Within DFT-r2SCAN, HfTiCSe (P63mc) is found to have a bandwidth of hyperbolic dispersion of 0.00 eV and a mean imaginary part of the interband dielectric function from 800 to 2500 nm of 33.
SrAg₂Au (Cmcm) was studied in DFT-r2SCAN, where its bandwidth of hyperbolic dispersion equals 0.00 eV and its mean imaginary part of the interband dielectric function from 800 to 2500 nm equals 36.
La8Bi3SbTe4 (R-3m) was studied in r²SCAN+rVV10, where its bandwidth of hyperbolic dispersion equals 0.00 eV and its mean imaginary part of the interband dielectric function from 800 to 2500 nm equals 0.78.
CaRhPdAs₂ (I4̄m2) was studied in DFT-r2SCAN, where its bandwidth of hyperbolic dispersion equals 0.00 eV and its mean imaginary part of the interband dielectric function from 800 to 2500 nm equals 24.
Sr₃Cu₆Ga₅ (Immm) was studied in DFT-r2SCAN, where its bandwidth of hyperbolic dispersion equals 0.00 eV and its mean imaginary part of the interband dielectric function from 800 to 2500 nm equals 36.
LaPd₂Au₃ (P6/mmm) was studied in DFT-r2SCAN, where its bandwidth of hyperbolic dispersion equals 0.00 eV and its mean imaginary part of the interband dielectric function from 800 to 2500 nm equals 56.
Within DFT-r2SCAN, AgAl₈ (I4/mmm) is found to have a bandwidth of hyperbolic dispersion of 0.00 eV and a mean imaginary part of the interband dielectric function from 800 to 2500 nm of 89.
Within DFT-r2SCAN, Y6As3TeS2 (C2/m) is found to have a bandwidth of hyperbolic dispersion of 0.00 eV and a mean imaginary part of the interband dielectric function from 800 to 2500 nm of 3.7.
Within DFT-r2SCAN, Cu₂Sn₃ (P6₃/mmc) is found to have a bandwidth of hyperbolic dispersion of 0.00 eV and a mean imaginary part of the interband dielectric function from 800 to 2500 nm of 64.
Within DFT-r2SCAN, AgGa₃Al₆ (Cmc2₁) is found to have a bandwidth of hyperbolic dispersion of 0.00 eV and a mean imaginary part of the interband dielectric function from 800 to 2500 nm of 126.
Fe₆Ge₂P (P6̄2m) was studied in DFT-r2SCAN, where its bandwidth of hyperbolic dispersion equals 0.00 eV and its mean imaginary part of the interband dielectric function from 800 to 2500 nm equals 37.
La₃YIn₁₂ (P4/mmm) was studied in DFT-r2SCAN, where its bandwidth of hyperbolic dispersion equals 0.00 eV and its mean imaginary part of the interband dielectric function from 800 to 2500 nm equals 38.
Within DFT-r2SCAN, Ca₂Rh₃Ir₂B₄ (Fmmm) is found to have a bandwidth of hyperbolic dispersion of 0.00 eV and a mean imaginary part of the interband dielectric function from 800 to 2500 nm of 20.
YAu (Pnma) was studied in DFT-r2SCAN, where its bandwidth of hyperbolic dispersion equals 0.00 eV and its mean imaginary part of the interband dielectric function from 800 to 2500 nm equals 36.
La₄AgAuN (Cmcm) was studied in DFT-r2SCAN, where its bandwidth of hyperbolic dispersion equals 0.00 eV and its mean imaginary part of the interband dielectric function from 800 to 2500 nm equals 23.
Within DFT-r2SCAN, Pd3Pt3In2 (Pmmm) is found to have a bandwidth of hyperbolic dispersion of 0.00 eV and a mean imaginary part of the interband dielectric function from 800 to 2500 nm of 31.